Calculated properties

- H_i near the SiO2/Si0.75Ge0.25(001) interface, Si0.75Ge0.25 strained to Si, 3.9 Å into the Si0.75Ge0.25 from interface 2, bonded to 2 Si at charge +1, bonded to 1 Si at charge -1: TASK (remark: one site in one model; the same calculation in HSE06 missed its lab check) +1/-1 trap level above the Si0.75Ge0.25 valence band edge 0.36 eV
- a Si dangling bond (backed by two Ge and one Si) near the interface of HfO2/SiO2 on Si0.75Ge0.25(001) strained to Si, 0.6 Å into the Si0.75Ge0.25 from interface 4, the lower (001) face of Si0.75Ge0.25 against SiO2: TASK (remark: one site in one model; one charge is only metastable; the same calculation in HSE06 failed its lab check on Si and SiC) +1/0 trap level above the Si0.75Ge0.25 valence band edge -0.45 eV
- interstitial H near the Si0.75Ge0.25/Si(001) heterointerface, Si0.75Ge0.25 coherent with the Si substrate, 6.8 Å into the Si from interface 1, bonded to 2 Si at charge +1, bonded to 1 Si at charge -1: HSE06 hybrid DFT (remark: one site in one model; this method missed its lab check) +1/-1 trap level above the Si0.75Ge0.25 valence band edge 0.52 eV, conduction band minimum of Si0.75Ge0.25 minus the (+1/-1) charge transition level 0.40 eV, defect level (+1/-1) above EV of silicon 0.78 eV, distance of the (+1/-1) trap level below EC of Si 0.35 eV